Simulation summary

InGaZnO4 quenched into the amorphous state at 270 K ps⁻¹, O atom (bonded to 4 In; to 4 In and 1 Zn without the defect; 3.49 Å from the defect) at interstitial H (charge -1; as H on metal; nearest metals Zn at 1.6 Å, Zn at 1.8 Å, In at 2.7 Å, Zn at 3.2 Å and Zn at 3.6 Å) | r²SCAN (remark: not checked against measurements; a learned potential made the glass; the structure isn't a minimum in HSE06; usually not the lowest form at this charge; without the cell's charged background, about 0.2 eV higher per unit of positive charge; with the core hole its sign may differ) | initial-state O 1s binding-energy shift (relative to its element's mean in the defect-free film): -0.16 eV | initial-state O 1s binding-energy shift (relative to the same atom without the defect): -0.37 eV